Formula; Space group; Functional; Remark; Formation energy [eV/atom]
HgMn3Se3Te; P3m1, #156; DFT (PBEsol); not the ground state; -0.1
Pb6S2SeTe3; C2/m, #12; DFT (PBEsol); -; -0.4
Ti4VN4; I4/m, #87; BEEF-vdW; -; -1.5
MgSnO2; Pmmn, #59; DFT (PBEsol); -; -1.8